amorphous Ga-Zn mixed oxide with a molar Ga-to-Zn ratio of 5:1, O atom (bonded to 3 Ga; 3.88 Å from the defect) at an O vacancy holding one H (charge +1; as H on metal; the missing O was bonded to 2 Ga and 1 Zn; nearest metals Ga at 1.8 Å, Ga at 2.2 Å, Zn at 2.4 Å, Ga at 2.9 Å and Ga at 3.1 Å); HSE06 on r2SCAN geometries (remark: such values missed their lab check; a learned potential made the glass); quadrupole coupling C_Q of ¹⁷O: 6.24 MHz
amorphous In-Ga mixed oxide with a molar In-to-Ga ratio of 1:2, O atom (bonded to 1 In and 2 Ga at 1.90 to 2.07 Å), quenched structure 8, no defects; HSE06 on r2SCAN geometries (remark: such values missed their lab check; a learned potential made the glass); quadrupole coupling C_Q of ¹⁷O: 4.46 MHz
amorphous In-Ga mixed oxide with a molar In-to-Ga ratio of 1:1, O atom (bonded to 1 In and 2 Ga; 3.46 Å from the defect) at interstitial H (charge +1; as a hydroxyl; nearest metals Ga at 2.4 Å, Ga at 2.4 Å, In at 2.8 Å, In at 2.9 Å and Ga at 3.0 Å); DFT-r2SCAN (remark: such values missed their lab check; a learned potential made the glass; includes a lasting rearrangement of the glass); quadrupole coupling C_Q of ¹⁷O: 6.43 MHz; field-gradient asymmetry η: 0.22
amorphous In-Zn mixed oxide with a molar In-to-Zn ratio of 1:5, O atom (bonded to 4 Zn; 3.09 Å from the defect) at an O vacancy holding one H (charge -1; as H on metal; the missing O was bonded to 2 In and 2 Zn; nearest metals Zn at 1.8 Å, Zn at 2.0 Å, In at 2.3 Å, In at 2.7 Å and Zn at 3.4 Å); HSE06 on r2SCAN geometries (remark: such values missed their lab check; a learned potential made the glass; it may ionize in a larger cell; metals trap two of the electrons, and in HSE06 such forms are almost never as stable as charge +1); quadrupole coupling C_Q of ¹⁷O: -1.55 MHz
amorphous phase of In-Ga-Zn-O with 1:2:1 cation stoichiometry, O atom (bonded to 2 In, 1 Ga and 1 Zn at 1.92 to 2.30 Å), quenched structure 7, no defects; HSE06 on r2SCAN geometries (remark: such values missed their lab check; a learned potential made the glass); quadrupole coupling C_Q of ¹⁷O: 3.76 MHz
amorphous phase of In-Ga-Zn-O with 3:1:2 cation stoichiometry, O atom (bonded to 3 In; 3.71 Å from the defect) at an O vacancy with one H 2.0 Å away (charge -1; as H on metal; the missing O was bonded to 3 In; the metals nearest to the vacant site are In at 1.7 Å, In at 1.7 Å, In at 2.2 Å, Ga at 3.6 Å and Ga at 3.6 Å); LAK on r2SCAN geometries (remark: such values missed their lab check; a learned potential made the glass; metals trap two of the electrons, and in HSE06 such forms are almost never as stable as charge +1); quadrupole coupling C_Q of ¹⁷O: 3.57 MHz
amorphous In-Zn mixed oxide with a molar In-to-Zn ratio of 2:1, O atom (bonded to 4 In; 3.78 Å from the defect) (the lower in coupling of 2 such) at interstitial H (charge -1; as a hydroxyl; nearest metals In at 2.4 Å, In at 2.7 Å, In at 2.7 Å, In at 2.8 Å and Zn at 2.8 Å); HSE06 on r2SCAN geometries (remark: such values missed their lab check; a learned potential made the glass; the structure isn't a minimum in HSE06; it may ionize in a larger cell; metals trap two of the electrons, and in HSE06 such forms are almost never as stable as charge +1); quadrupole coupling C_Q of ¹⁷O: -1.61 MHz
amorphous In-Ga-Zn oxide (In:Ga:Zn = 1:1:4), O atom (bonded to 1 Ga and 2 Zn at 1.83 to 1.94 Å), defect-free, quenched sample 5; HSE06 on r2SCAN geometries (remark: such values missed their lab check; a learned potential made the glass); quadrupole coupling C_Q of ¹⁷O: 5.40 MHz
amorphous phase of In-Ga-Zn-O with 1:3:6 cation stoichiometry, O atom (bonded to 1 In, 1 Ga and 1 Zn; 2.93 Å from the defect) at an O vacancy (charge 0; the missing O was bonded to 2 Ga and 1 Zn; nearest metals Ga at 1.5 Å, Ga at 1.6 Å, Zn at 2.4 Å, Ga at 3.3 Å and Zn at 3.5 Å); HSE06 on r2SCAN geometries (remark: such values missed their lab check; a learned potential made the glass); quadrupole coupling C_Q of ¹⁷O: 4.97 MHz
low-density amorphous InGaZnO<sub>4</sub> (5.24 g/cm³), O atom (bonded to 2 In and 1 Zn; 3.53 Å from the defect) at an O vacancy with one H 2.6 Å away (charge -1; as H on metal; the missing O was bonded to 2 In and 2 Zn; the metals nearest to the vacant site are In at 1.6 Å, In at 2.0 Å, Zn at 2.2 Å, Zn at 2.3 Å and Ga at 3.4 Å); HSE06 on r2SCAN geometries (remark: such values missed their lab check; a learned potential made the glass; metals trap two of the electrons, and in HSE06 such forms are almost never as stable as charge +1); quadrupole coupling C_Q of ¹⁷O: 5.46 MHz
amorphous In-Zn mixed oxide with a molar In-to-Zn ratio of 1:1, O atom (bonded to 4 In at 2.11 to 2.27 Å) (the higher in coupling of 2 such), quenched structure 6, no defects; HSE06 on r2SCAN geometries (remark: such values missed their lab check; a learned potential made the glass); quadrupole coupling C_Q of ¹⁷O: 2.03 MHz
amorphous phase of In-Ga-Zn-O with 3:2:1 cation stoichiometry, O atom (bonded to 1 In, 1 Ga and 1 Zn; 3.86 Å from the defect) at interstitial H (charge -1; as a hydroxyl; nearest metals Ga at 2.3 Å, Ga at 2.6 Å, Zn at 2.6 Å, Ga at 2.7 Å and In at 2.9 Å); HSE06 on r2SCAN geometries (remark: such values missed their lab check; a learned potential made the glass; it may ionize in a larger cell; metals trap two of the electrons, and in HSE06 such forms are almost never as stable as charge +1); quadrupole coupling C_Q of ¹⁷O: 5.82 MHz
amorphous In-Ga-Zn oxide (In:Ga:Zn = 1:3:2), O atom (bonded to 1 In and 2 Ga at 1.85 to 2.32 Å), defect-free, quenched sample 6; HSE06 on r2SCAN geometries (remark: such values missed their lab check; a learned potential made the glass); quadrupole coupling C_Q of ¹⁷O: 5.95 MHz
amorphous phase of In-Ga-Zn-O with 10:1:1 cation stoichiometry, O atom (bonded to 3 In and 1 Ga; 2.64 Å from the defect) at an O vacancy holding one H (charge +1; as H on metal; the missing O was bonded to 3 In and 1 Ga; nearest metals Ga at 1.8 Å, In at 2.2 Å, In at 2.5 Å, In at 2.8 Å and In at 3.6 Å); LAK on r2SCAN geometries (remark: such values missed their lab check; a learned potential made the glass; the structure isn't a minimum in HSE06); quadrupole coupling C_Q of ¹⁷O: -1.78 MHz
amorphous phase of In-Ga-Zn-O with 2:3:1 cation stoichiometry, O atom (bonded to 2 In and 1 Ga at 1.78 to 2.18 Å), quenched structure 5, no defects; DFT-r2SCAN (remark: such values missed their lab check; a learned potential made the glass); quadrupole coupling C_Q of ¹⁷O: 5.26 MHz; field-gradient asymmetry η: 0.39
amorphous Ga-Zn mixed oxide with a molar Ga-to-Zn ratio of 2:1, O atom (bonded to 1 Ga and 2 Zn at 1.83 to 1.98 Å), quenched structure 6, no defects; DFT-r2SCAN (remark: such values missed their lab check; a learned potential made the glass); quadrupole coupling C_Q of ¹⁷O: 5.31 MHz; field-gradient asymmetry η: 0.52
amorphous Ga-Zn mixed oxide with a molar Ga-to-Zn ratio of 1:1, O atom (bonded to 1 Ga and 2 Zn at 1.82 to 1.91 Å) (the lower in coupling of 2 such), quenched structure 7, no defects; HSE06 on r2SCAN geometries (remark: such values missed their lab check; a learned potential made the glass; the sign means little, as η is near 1); quadrupole coupling C_Q of ¹⁷O: -5.28 MHz
amorphous phase of In-Ga-Zn-O with 3:1:1 cation stoichiometry, O atom (bonded to 1 In, 1 Ga and 1 Zn at 1.82 to 2.13 Å), quenched structure 8, no defects; HSE06 on r2SCAN geometries (remark: such values missed their lab check; a learned potential made the glass); quadrupole coupling C_Q of ¹⁷O: 4.61 MHz
amorphous In2O3, O atom (bonded to 3 In; 3.85 Å from the defect) at an O vacancy holding one H (charge -1; as H on metal; the missing O was bonded to 3 In; nearest metals In at 1.7 Å, In at 1.9 Å, In at 2.2 Å, In at 3.3 Å and In at 3.7 Å); DFT-r2SCAN (remark: such values missed their lab check; a learned potential made the glass; the structure isn't a minimum in HSE06; it may ionize in a larger cell; metals trap two of the electrons, and in HSE06 such forms are almost never as stable as charge +1); quadrupole coupling C_Q of ¹⁷O: 4.67 MHz; field-gradient asymmetry η: 0.20
amorphous Ga-Zn mixed oxide with a molar Ga-to-Zn ratio of 1:5, O atom (bonded to 1 Ga and 2 Zn; 3.20 Å from the defect) at interstitial H (charge -1; as a hydroxyl; nearest metals Zn at 2.3 Å, Zn at 2.5 Å, Zn at 2.8 Å, Zn at 3.0 Å and Zn at 3.4 Å); LAK on r2SCAN geometries (remark: such values missed their lab check; a learned potential made the glass; metals trap two of the electrons, and in HSE06 such forms are almost never as stable as charge +1; includes a lasting rearrangement of the glass); quadrupole coupling C_Q of ¹⁷O: 4.37 MHz
amorphous In-Ga-Zn oxide (In:Ga:Zn = 2:1:2), O atom (bonded to 1 In and 3 Zn; 3.85 Å from the defect) at interstitial H (charge +1; as a hydroxyl; nearest metals Zn at 2.3 Å, Ga at 2.5 Å, Zn at 2.5 Å, In at 2.7 Å and Ga at 2.9 Å); HSE06 on r2SCAN geometries (remark: such values missed their lab check; a learned potential made the glass); quadrupole coupling C_Q of ¹⁷O: 2.09 MHz
amorphous In-Zn mixed oxide with a molar In-to-Zn ratio of 1:2, O atom (bonded to 2 In and 2 Zn; 2.88 Å from the defect) at an O vacancy with one H 3.9 Å away (charge -1; as H on metal; the missing O was bonded to 1 In and 3 Zn; the metals nearest to the vacant site are In at 1.7 Å, Zn at 1.8 Å, In at 2.4 Å, In at 2.5 Å and Zn at 3.2 Å); DFT-r2SCAN (remark: such values missed their lab check; a learned potential made the glass; it may ionize in a larger cell; metals trap two of the electrons, and in HSE06 such forms are almost never as stable as charge +1; includes a lasting rearrangement of the glass; the sign means little, as η is near 1); quadrupole coupling C_Q of ¹⁷O: -1.42 MHz; field-gradient asymmetry η: 0.96
glassy Ga<sub>2</sub>O<sub>3</sub>, O atom (bonded to 3 Ga at 1.81 to 2.16 Å), quenched structure 7, no defects; HSE06 on r2SCAN geometries (remark: such values missed their lab check; a learned potential made the glass); quadrupole coupling C_Q of ¹⁷O: 5.85 MHz
amorphous In-Ga mixed oxide with a molar In-to-Ga ratio of 3:1, O atom (bonded to 1 In and 2 Ga; 2.90 Å from the defect) at an O vacancy holding one H (charge +1; as H on metal; the missing O was bonded to 2 In and 2 Ga; nearest metals Ga at 1.9 Å, In at 2.3 Å, Ga at 2.4 Å, In at 2.5 Å and Ga at 3.4 Å); HSE06 on r2SCAN geometries (remark: such values missed their lab check; a learned potential made the glass; the structure isn't a minimum in HSE06; includes a lasting rearrangement of the glass); quadrupole coupling C_Q of ¹⁷O: 3.94 MHz